First-principles data

1. CH3C(C)C* → CH3CC* + C* on Ru(0001): rev-vdW-DF2 (remark: this method missed its lab check) Ea from the adsorbed reactant 0.82 eV
2. AlH2Cl(ads) → AlHCl(ads) + H(ads) on the Mo(110) surface: RPBE//rev-vdW-DF2 Ea from the adsorbed reactant 0.03 eV, ETS relative to the gas-phase reactant -2.55 eV